Computed values

At the r²SCAN+D3(BJ) level, alpha-dibismuth triselenide shows a calculated electronic band gap of 0.62 eV. In experiments on Bi2Se3 (R-3m), the band gap is 0.27 eV (tetradymite, 298 K).

At the DFT-HSE06 level, monoclinic Mg2PbSeTe2 (Cm, no. 8) (keeping the PbCd2SeTe2 lattice) shows a calculated electronic band gap of 2.16 eV.

At the vdW-DF3-opt1 level, triclinic C8H9NO (P-1, no. 2) shows a calculated electronic band gap of 3.38 eV.

According to DFT-HSE06, BaLaCuS3 (Cmcm) has a calculated electronic band gap of 2.30 eV.